According to HSE06 on r2SCAN geometries, an O atom (bonded to 2 In and 1 Ga; 3.94 Å from the defect) at an O vacancy (charge 0; the missing O was bonded to 2 In and 1 Zn; nearest metals Zn at 1.6 Å, In at 1.9 Å, In at 2.5 Å, Ga at 3.0 Å and Ga at 3.5 Å) in low-density a-InGaZnO4 (ρ = 4.75 g/cm³) (remark: such values missed their lab check; a learned potential made the glass) has a ¹⁷O quadrupole coupling constant (C_Q) of 4.16 MHz.